1. reaction Rh(C2H4)2(acac)* → Rh(CH3C(O)CHC(CH2)O)(C2H4)2* + H* on Rh(211) precovered with 7.3 CO per nm², 1.78 nm² cell, acac: acetylacetonate: rev-vdW-DF2 (remark: this method missed its lab check on clean surfaces' barriers) activation energy (E_a) relative to the adsorbed reactant state 0.56 eV, transition-state energy referenced to the vapour-phase reactant -1.04 eV
2. CH3CH2OH* dissociating to CH3CH2O* + H* on Ru(0001) at 1.9 chd/nm², 1.59 nm² cell, chd: 1,3-cyclohexadiene: optB88-vdW//rev-vdW-DF2 (remark: the same calculation in rev-vdW-DF2 missed its lab check on clean surfaces' barriers) activation energy (E_a) relative to the adsorbed reactant state 0.60 eV, reverse activation energy relative to the separately adsorbed products 1.16 eV